Calculated properties

Within ωB97M-V/SMD//B3LYP-D4, the second intermediate in the aqueous cleavage of the Zn-O bond of Zn(OH)(H2O)2-OZn(OH)(H2O)2 (a cluster model of an oxide of In, Ga, Zn or Sn, such as IGZO or ITO) by two HF (3 further explicit waters, etchant at 1 mol/L, its parts already together, a path on which the metal first binds the new group; at this point: with the bond whole and a new group other than water on the metal) is found to have a Zn–O(leaving group) Wiberg bond index of 0.13, an IAO partial charge of the central Zn of 1.58 e, a leaving O atom charge (IAO) of -0.90 e and a Wiberg bond index of the newly formed Zn–F bond of 0.19.
the first transition state in the aqueous cleavage of the Zn-O bond of Zn(OH)(H2O)2-OZn(OH)(H2O)2 (a cluster model of an oxide of In, Ga, Zn or Sn, such as IGZO or ITO) by H2SO4 (3 further explicit waters, etchant at 1 mol/L, its parts already together, a path on which the metal first binds the new group; at this point: Zn-O forms) was studied in ωB97M-V/SMD//B3LYP-D4, where its Zn–O(leaving group) Wiberg bond index equals 0.21, its IAO partial charge of the central Zn equals 1.56 e and its leaving O atom charge (IAO) equals -1.18 e.